glassy InGaZnO₄, O atom (bonded to 2 In and 2 Ga at 1.87 to 2.38 Å), no defects, quench #3; HSE06 on r2SCAN geometries (remark: such values missed their lab check; a learned potential made the glass); ¹⁷O quadrupole coupling C_Q (eQV_zz/h) -1.91 MHz